DFT results

r2SCAN gives the (10-12) surface of Ti2NbC3 (P-3m1) a surface energy per unit area of 1.6 J m-2.
r2SCAN gives the (0001) facet of Al2H3F3 (R32) a surface energy per unit area of 0.8 J m-2.
r2SCAN predicts that the (201) facet of VMn7Co4Zn2Ga2 (P-42m) has a surface energy per unit area of 2.1 J m-2.
r2SCAN predicts that the (10-13) surface of W5B2C4 (P63/mmc) has a surface energy per unit area of 4.0 J m-2.
r2SCAN predicts that the (310) surface of Si7C (P-43m) has a surface energy per unit area of 1.3 J m-2.
r2SCAN gives the (20-1) facet of Nb5TcNi2B6 (Cm) (no spin) a surface energy per unit area of 3.2 J m-2.
r²SCAN+U predicts that the (100) surface of Lu7BiMo4O24 (P1) has a surface energy per unit area of 0.9 J m-2.
r2SCAN predicts that the (111) surface of Mn7Ni4Al5 (P-43m) has a surface energy per unit area of 1.9 J m-2.
r²SCAN+rVV10 gives the (211) surface of BeSiP2 (I-42d) a surface energy per unit area of 1.4 J m-2.
r2SCAN gives the (310) facet of Ba2ZnAs2 (Ibam) a surface energy per unit area of 0.5 J m-2.
r2SCAN gives the (101) facet of Mn3Cu2As3 (I4/mmm) a surface energy per unit area of 0.9 J m-2.
r2SCAN gives the (100) facet of ordered Mg0.25Cd0.5Zn0.25Sb (P21) a surface energy per unit area of 0.4 J m-2.
r2SCAN predicts that the (010) facet of SrSbO2Br (Cmcm) has a surface energy per unit area of 0.4 J m-2.
r2SCAN gives the (110) facet of RbIrTaO6 (P4122) a surface energy per unit area of 0.8 J m-2.
r2SCAN gives the (110) facet of ScNi2B2C (scandium nickel borocarbide) (P4/mmm) (no spin) a surface energy per unit area of 1.9 J m-2.
r2SCAN predicts that the (11-20) facet of CrTi3(PO4)6 (R3) (no spin) (remark: may be polar) has a surface energy per unit area of 1.1 J m-2.
r2SCAN gives the (10-12) surface of PaCoGe (P63mc) (no spin) (remark: may be polar) a surface energy per unit area of 1.4 J m-2.
r2SCAN gives the (110) surface of Ba3Sc2IrO9 (Immm) a surface energy per unit area of 1.2 J m-2.
r2SCAN gives the (20-21) facet of KAu5 (P6/mmm) a surface energy per unit area of 0.7 J m-2.
r²SCAN+rVV10 gives the (10-11) surface of TlHg3Cd3GeAs3S12 (R3) (remark: may be polar) a surface energy per unit area of 0.6 J m-2.
PBEsol predicts that the (213) facet of Mg5Si3 (I4/mcm) has a surface energy per unit area of 0.8 J m-2.
r2SCAN predicts that the (101) facet of ordered AgGeSbSe2.5S0.5 (P21) has a surface energy per unit area of 0.2 J m-2.
r2SCAN predicts that the (011) facet of ordered Sn0.25Ge0.25Si0.5 (I212121) has a surface energy per unit area of 1.2 J m-2.
r²SCAN+rVV10 predicts that the (331) facet of ordered Mg0.125Cd0.875Te (F-43m) has a surface energy per unit area of 0.5 J m-2.
r2SCAN gives the (110) facet of orthorhombic beryllium silicon nitride (Pna21) a surface energy per unit area of 2.4 J m-2.
r²SCAN+rVV10 predicts that the (210) facet of PtTe4 (P4/m) has a surface energy per unit area of 0.3 J m-2.
r2SCAN gives the (100) surface of NaSrI2Br (Pnma) a surface energy per unit area of 0.2 J m-2.
r2SCAN gives the (211) facet of Li2MgSiTe4 (I-4) a surface energy per unit area of 0.4 J m-2.
r2SCAN gives the (10-11) facet of Al5BO5 (R3) a surface energy per unit area of 1.3 J m-2.
r2SCAN predicts that the (211) facet of HfVMo (Imma) has a surface energy per unit area of 2.6 J m-2.
r2SCAN gives the (112) facet of Ag2BeSiS4 (I-4) a surface energy per unit area of 0.6 J m-2.
r²SCAN+rVV10 predicts that the (102) surface of K3AgAl4O8 (P212121) has a surface energy per unit area of 1.3 J m-2.